Relaxed structures from a DFT study of N on O's site near the interface of SiO2 on the polar faces of Al0.25Ga0.75N

They can include metastable forms and reference structures, such as a clean host or a free molecule. Learned potentials proposed many of the starting structures, and made any amorphous part.

A periodic cell (Al40Ga118H12N151O145Si66, charge +2, net moment 1 μB), relaxed in HSE06:
532
Lattice="11.0371 11.4701 0 -11.9201 11.4701 0 0.8757 -0.6175 24.9292" pbc="T T T"
N -2.983 7.177 0.498
N -9.174 8.833 0.463
N 2.304 8.834 0.461
N -3.424 18.644 0.499
N -6.852 11.06 0.605
N 4.626 11.059 0.598
N -2.073 4.154 0.694
N 3.298 5.712 0.732
N 0.164 6.442 0.72
N -6.055 7.93 0.702
N 5.424 7.929 0.7
N -2.516 15.623 0.704
N 2.856 17.182 0.732
N -0.277 17.911 0.721
N -5.679 16.359 0.762
N 5.799 16.359 0.755
N -1.105 1.131 0.942
N 1.037 3.388 0.863
N -0.721 9.561 0.863
N -3.694 10.32 0.869
N 7.785 10.318 0.859
N -10.036 11.878 0.884
N 1.444 11.882 0.886
N -4.694 13.371 0.895
N 6.784 13.371 0.88
N 0.594 14.86 0.868
N -1.162 21.027 0.858
N -1.548 12.601 0.954
N -7.785 14.16 0.97
N 3.694 14.161 0.963
Ga -3.448 5.403 1.25
Ga -1.182 7.709 1.238
Ga -7.383 9.297 1.222
Ga 4.097 9.297 1.22
Ga -1.625 19.177 1.239
Ga -0.323 4.694 1.343
Ga 1.925 7.029 1.272
Ga -4.258 8.509 1.313
Ga 7.222 8.508 1.311
Al -10.424 10.059 1.288
Al 1.057 10.061 1.286
Ga -8.174 12.313 1.321
Ga 3.309 12.314 1.318
Ga -0.763 16.166 1.349
Ga -3.89 16.875 1.258
Ga 1.483 18.498 1.275
Ga -2.465 2.39 1.411
Ga 2.789 3.97 1.433
Al 5.021 6.171 1.384
Al 9.489 10.851 1.44
Ga -5.127 11.551 1.365
Ga 6.353 11.551 1.355
Ga -2.906 13.861 1.423
Ga 2.349 15.439 1.432
Al 4.58 17.639 1.381
Al 0.594 1.65 1.465
Al -1.989 10.852 1.45
Al 0.154 13.122 1.471
Ga -6.012 14.639 1.514
Ga 5.469 14.637 1.506
N -3.442 5.446 3.244
N -1.202 7.718 3.223
N -7.372 9.224 3.231
N 4.11 9.225 3.226
N 1.105 9.979 3.211
N -1.645 19.185 3.222
N 0.662 21.448 3.21
N 0.628 1.64 3.331
N -0.308 4.686 3.291
N 5.008 6.216 3.287
N 1.975 7.009 3.262
N -4.318 8.483 3.268
N 7.162 8.48 3.263
N -2.032 10.792 3.329
N 9.446 10.791 3.315
N -5.145 11.555 3.323
N 6.335 11.555 3.308
N -8.193 12.321 3.298
N 3.29 12.323 3.293
N 0.186 13.112 3.338
N -0.749 16.158 3.298
N -3.884 16.917 3.251
N 4.566 17.686 3.285
N 1.531 18.479 3.267
N 2.809 3.994 3.37
N -2.944 13.873 3.373
N 8.533 13.873 3.356
N -6.012 14.674 3.43
N 5.469 14.673 3.42
N 2.368 15.464 3.37
Ga 1.031 3.433 3.944
Ga -2.087 4.206 3.921
Al 3.264 5.746 3.909
Ga 0.169 6.476 3.867
Ga -2.964 7.215 3.886
Al -6.056 7.984 3.862
Al 5.426 7.986 3.863
Al 2.39 8.753 3.878
Ga -0.691 9.496 3.862
Ga -3.816 10.269 3.917
Ga 7.661 10.271 3.911
Ga -6.908 11.015 3.917
Ga 4.577 11.017 3.916
Ga -9.97 11.793 3.875
Ga 1.516 11.795 3.87
Ga -1.593 12.591 3.934
Ga 9.882 12.59 3.924
Ga -7.802 14.121 3.947
Ga 3.683 14.122 3.946
Ga 0.592 14.908 3.947
Ga -2.527 15.683 3.927
Al -5.598 16.446 3.922
Al 5.881 16.442 3.918
Al 2.822 17.216 3.909
Ga -0.276 17.949 3.877
Ga -3.406 18.69 3.894
Al 1.943 20.224 3.883
Ga -1.138 20.967 3.857
Ga -4.711 13.342 3.971
Ga 6.77 13.339 3.966
N 3.236 5.749 5.816
N 0.19 6.444 5.848
N -2.957 7.239 5.844
N -6.065 8.022 5.781
N 5.419 8.022 5.778
N 2.411 8.731 5.81
N -0.7 9.509 5.825
N -9.981 11.804 5.829
N 1.504 11.808 5.821
N -5.592 16.442 5.824
N 5.886 16.44 5.818
N 2.793 17.221 5.816
N 1.963 20.202 5.817
N -1.147 20.976 5.809
N 0.996 3.438 5.879
N -2.037 4.21 5.873
N -3.852 10.306 5.893
N 7.624 10.304 5.873
N -6.884 11.003 5.893
N 4.6 11.005 5.886
N -1.598 12.579 5.885
N 9.877 12.577 5.863
N -4.731 13.309 5.917
N 6.751 13.305 5.905
N -7.81 14.111 5.895
N 3.674 14.116 5.891
N 0.555 14.913 5.885
N -2.477 15.684 5.881
N -0.256 17.915 5.86
N -3.397 18.71 5.853
Al -0.295 4.688 6.443
Al 1.931 6.976 6.412
Ga -1.174 7.725 6.433
Al -7.339 9.247 6.441
Al 4.15 9.251 6.441
Ga 1.074 10.029 6.431
Ga -2.041 10.776 6.443
Ga 9.431 10.775 6.438
Ga -2.939 13.874 6.439
Ga 8.541 13.862 6.447
Al 1.486 18.445 6.416
Ga 0.609 21.494 6.442
Ga 0.613 1.617 6.46
Ga 2.777 3.954 6.451
Ga -3.398 5.456 6.508
Ga 5.012 6.248 6.492
Ga -4.305 8.492 6.475
Ga 7.177 8.505 6.489
Al -5.163 11.555 6.463
Al 6.327 11.553 6.476
Ga -8.226 12.305 6.474
Ga 3.265 12.307 6.473
Ga 0.191 13.091 6.453
Ga -6.034 14.662 6.474
Ga 5.458 14.652 6.48
Ga 2.343 15.424 6.45
Al -0.736 16.162 6.455
Ga -3.839 16.933 6.517
Ga 4.57 17.709 6.489
Ga -1.618 19.21 6.452
N -0.296 4.656 8.332
N 1.931 6.953 8.322
N 1.489 18.42 8.327
N 0.646 1.57 8.409
N 2.808 3.91 8.393
N -1.205 7.747 8.385
N -7.301 9.227 8.369
N 4.189 9.226 8.359
N 1.091 10.09 8.402
N -2.034 10.766 8.427
N 9.438 10.759 8.379
N -5.174 11.578 8.377
N 6.321 11.572 8.377
N 3.233 12.349 8.437
N 0.222 13.045 8.41
N -2.951 13.859 8.375
N 8.535 13.85 8.37
N -6.067 14.699 8.441
N 5.425 14.694 8.439
N 2.37 15.383 8.393
N -0.74 16.123 8.352
N -1.647 19.233 8.403
N 0.617 21.55 8.412
N -3.443 5.442 8.469
N 5.061 6.242 8.493
N -4.35 8.471 8.456
N 7.137 8.474 8.459
N -8.248 12.34 8.453
N -3.882 16.903 8.483
N 4.62 17.709 8.491
Ga 0.122 6.444 8.919
Ga 2.401 8.749 8.897
Ga -3.853 10.268 8.93
Ga -1.59 12.611 8.907
Al -7.812 14.142 8.939
Al 3.68 14.14 8.933
Ga -0.328 17.93 8.923
Ga 1.93 20.223 8.896
Ga 1.028 3.379 9.025
Ga -2.064 4.157 9.006
Ga 3.279 5.676 9.018
Ga -0.651 9.489 8.992
Ga 7.659 10.277 8.992
Ga -6.925 11.024 9.003
Ga 4.567 11.036 9.014
Al -9.983 11.822 9.023
Al 1.524 11.834 9.041
Ga 9.863 12.563 8.958
Ga -4.731 13.391 8.964
Ga 6.767 13.374 9.011
Ga 0.603 14.856 9.034
Ga -2.506 15.635 9.025
Ga 2.84 17.145 9.02
Ga -2.966 7.23 9.091
Al -6.064 7.991 9.135
Al 5.429 8.002 9.142
Al -5.605 16.424 9.128
Al 5.879 16.413 9.126
Ga -3.408 18.709 9.099
Ga -1.151 20.999 9.067
N 0.151 6.482 10.847
N 2.374 8.673 10.837
N -7.84 14.172 10.79
N 3.645 14.189 10.773
N -0.292 17.948 10.849
N 1.916 20.149 10.832
N -2.049 4.105 10.92
N -3.81 10.312 10.894
N 7.694 10.282 10.911
N -1.613 12.615 10.857
N 9.854 12.576 10.862
N -4.691 13.385 10.936
N 0.988 3.297 10.975
N 3.203 5.709 11.005
N -2.956 7.265 11.048
N -0.612 9.545 11.003
N 4.53 11.016 11.008
N -9.942 11.83 10.975
N 1.537 11.853 11.015
N 6.813 13.379 10.962
N 0.55 14.759 10.992
N -2.492 15.53 10.971
N 2.765 17.187 11.011
N -3.389 18.698 11.044
N -6.136 8.077 11.135
N 5.346 8.069 11.139
Ga -1.997 10.795 11.14
N -6.911 11.011 11.085
N -5.611 16.392 11.095
N 5.874 16.398 11.092
Al 1.432 18.412 11.143
N -1.103 21.033 11.074
Al 1.877 6.941 11.151
Ga -5.113 11.611 11.428
Ga -8.162 12.437 11.43
Al 0.537 1.527 11.539
Ga -0.285 4.662 11.512
Ga 9.427 10.826 11.538
Ga 6.357 11.576 11.507
Ga 3.371 12.464 11.494
Al -2.946 13.793 11.468
Al 8.581 13.831 11.535
Ga -0.706 16.142 11.505
Ga 2.731 3.89 11.645
Ga -4.283 8.548 11.645
Al 3.953 9.325 11.642
Ga 1.21 10.029 11.553
Al 0.114 13 11.57
Ga 5.384 14.543 11.569
Ga -6.124 14.567 11.575
Ga 2.317 15.355 11.646
Ga 0.717 21.497 11.561
Ga -3.321 5.399 11.653
Ga -1.138 7.721 11.715
Ga 7.218 8.54 11.681
Al -7.555 9.298 11.657
Ga -3.774 16.878 11.66
Ga -1.595 19.198 11.736
Ga 4.963 6.217 11.798
Ga 4.534 17.672 11.793
O -6.706 13.44 13.05
O 4.629 13.474 13.033
O -8.837 9.709 13.085
O 2.659 9.742 13.09
O 0.236 0.925 13.151
H 2.815 3.775 13.165
O -0.09 5.169 13.237
H -0.963 7.908 13.232
O -0.309 12.384 13.188
O 8.889 13.608 13.224
H 2.353 15.25 13.171
O -0.532 16.63 13.234
O 6.496 11.409 13.276
O -4.005 11.913 13.324
N -2.994 12.811 13.267
H -1.4 19.287 13.261
O -2.772 5.3 13.364
O 7.522 8.924 13.445
O -4.14 9.181 13.387
O -3.234 16.7 13.372
O 4.974 6.031 13.622
O 4.579 17.566 13.622
O 9.077 11.044 13.715
Si 9.862 12.549 13.935
Si 7.491 10.417 14.03
Si -1.384 5.252 14.177
Si -1.5 12.209 14.23
Si -1.836 16.659 14.159
Si -3.731 10.394 14.291
O -2.141 10.713 14.45
O 3.308 7.726 14.606
Si -6.703 13.828 14.64
Si 4.766 13.768 14.642
Si -8.494 9.32 14.674
Si 3.007 9.297 14.671
O 2.93 19.24 14.658
O -7.166 10.22 14.848
O 5.938 14.911 14.768
O -5.521 14.952 14.769
O 4.371 10.102 14.891
Si 4.14 6.374 14.959
O -1.789 15.254 14.982
Si 3.75 17.871 14.97
O 3.292 14.224 15.141
O -8.184 14.253 15.101
O -1.307 4.009 15.195
O 2.976 5.27 15.239
O -1.371 6.562 15.165
O 2.593 16.754 15.221
O -1.767 17.878 15.239
O -0.834 1.465 15.462
O 6.906 10.485 15.547
O -4.681 10.589 15.544
O 5.171 12.515 15.56
O -6.295 12.579 15.572
O -1.154 12.891 15.62
O 1.161 3.247 15.669
O 0.723 14.805 15.651
Si 2.68 3.787 15.815
O 1.891 9.545 15.812
O -9.595 9.557 15.821
Si 5.366 10.943 15.849
Si 2.274 15.281 15.811
O -3.712 5.599 15.884
Si -6.223 11.011 15.883
O -4.156 17.087 15.895
Si -0.404 2.956 15.989
Si -0.815 14.462 15.986
Si -4.799 15.591 16.08
Si 6.687 15.558 16.063
O -6.393 6.601 16.341
O 5.043 6.587 16.328
Si -2.52 6.674 16.277
Si -2.941 18.125 16.308
O -2.829 8.289 16.462
O 8.707 8.258 16.48
O -0.524 9.645 16.662
O -3.777 14.512 16.71
O 7.705 14.492 16.717
O -0.978 21.149 16.658
O 5.499 15.755 17.148
Si 1.001 9.386 17.176
O -5.99 15.764 17.159
Si 0.54 20.876 17.181
Si -1.981 9.389 17.332
Si 9.494 9.398 17.346
O -6.694 10.61 17.35
O 4.88 10.584 17.338
O 2.98 3.807 17.379
O 2.527 15.309 17.378
O -1.311 14.676 17.516
O -0.85 3.057 17.551
O -2.851 10.744 17.565
O 8.614 10.735 17.612
Si 5.576 5.789 17.673
O -2.011 6.218 17.739
Si 5.163 17.246 17.676
O -2.465 17.65 17.775
O 1.101 7.934 17.923
O 0.643 19.417 17.922
Si -2.403 2.968 18.055
Si -2.851 14.481 18.051
O -10.018 10.548 18.243
O 1.466 10.538 18.232
O -4.546 6.291 18.494
O 6.905 6.301 18.499
O 4.371 5.654 18.724
O 3.956 17.12 18.729
Si 3.122 4.617 18.75
O -1.629 8.908 18.834
O -2.989 13.066 18.79
O 8.431 13.059 18.843
Si 2.695 16.098 18.757
O -2.042 20.383 18.844
Si -3.037 5.788 18.92
Si -6.552 11.034 18.918
Si 4.934 11.014 18.898
Si -3.428 11.523 18.894
Si 8.035 11.507 18.94
Si -3.514 17.261 18.946
O -2.88 4.176 19.037
O 1.815 5.537 18.986
O 1.395 17.028 19
O -5.006 11.415 19.063
O 4.06 12.367 19.113
O -3.374 15.641 19.062
O 6.466 11.381 19.153
O -7.412 12.386 19.15
Si 1.39 7.067 19.292
Si 0.945 18.552 19.291
O 3.397 3.441 19.805
O -7.003 9.743 19.802
O 4.445 9.734 19.786
Si -10.22 11.105 19.769
Si 1.255 11.092 19.758
O 2.957 14.898 19.79
O 2.107 1.186 19.97
O 2.622 7.802 20.027
O 1.671 12.639 19.962
O 2.171 19.306 20.019
O -0.285 10.857 20.147
Si -8.336 13.339 20.101
Si 3.152 13.323 20.075
Si -1.534 9.847 20.163
Si 9.959 9.844 20.179
O -2.818 10.811 20.211
O 8.677 10.802 20.249
O 11.21 10.853 20.181
O -2.561 6.491 20.284
O 0.1 6.92 20.28
O -3.022 17.963 20.304
O -0.347 18.379 20.274
Si -8.193 9.12 20.728
Si 3.275 9.105 20.723
O -9.305 10.287 20.814
O 2.139 10.251 20.81
Si -1.295 7.14 21.06
Si -1.738 18.603 21.064
O -1.466 8.734 21.309
O -1.893 20.194 21.32
O -7.592 13.378 21.528
O 3.9 13.364 21.5
O -6.111 11.239 22.096
O 5.355 11.225 22.1
O -7.828 8.668 22.249
O 3.646 8.668 22.248
O -1.381 6.481 22.566
Si -6.674 12.641 22.611
Si 4.803 12.635 22.6
O -1.819 17.938 22.569
O 5.368 4.214 23.233
O -5.332 8.644 23.185
O 6.152 8.637 23.179
O 4.926 15.686 23.232
O 0 4.295 23.298
O 1.573 7.311 23.262
O -0.439 15.756 23.307
O 1.137 18.775 23.259
O -1.26 1.923 23.391
O -2.692 4.108 23.4
O 2.767 4.7 23.359
O -4.077 6.263 23.41
O 7.402 6.256 23.412
O -5.49 13.422 23.397
O -1.71 13.39 23.403
O 5.989 13.42 23.382
O -3.132 15.578 23.407
O 2.326 16.168 23.36
O 1.558 0.869 23.525
Ga -5.451 10.384 23.534
Ga 6.028 10.377 23.531
O 1.11 12.343 23.532
O 4.678 6.621 23.563
O -2.748 8.335 23.591
O 8.736 8.328 23.587
Si 2.714 8.378 23.563
O -3.708 10.911 23.602
O 7.771 10.906 23.592
O 4.236 18.092 23.564
Si 2.276 19.844 23.564
Ga 1.207 5.571 23.691
Si -2.522 6.75 23.687
O -9.458 9.854 23.696
O 2.021 9.86 23.699
O -1.136 10.346 23.658
O 10.344 10.345 23.651
O 3.689 12.126 23.742
Ga -4.896 15.196 23.738
Ga 6.582 15.191 23.729
Ga 0.766 17.037 23.693
Si -2.961 18.213 23.688
Si -1.262 3.466 23.805
O -7.781 12.11 23.75
Si -1.705 14.933 23.815
Ga -0.191 0.591 23.888
Si 4.215 5.082 23.858
Si -5.325 7.24 23.854
Si 6.155 7.237 23.853
Ga -0.635 12.062 23.899
Si 3.773 16.552 23.858
Si -2.609 9.857 24.029
Si 8.87 9.852 24.02
Si -9.194 11.406 24.054
Si 2.284 11.413 24.055
H 1.942 2.75 24.768
H 0.098 9.046 24.773
H -3.854 12.725 24.8
H 7.622 12.723 24.785
H 1.497 14.22 24.773
H -0.34 20.51 24.768
H -6.807 13.579 24.887
H 4.667 13.579 24.88
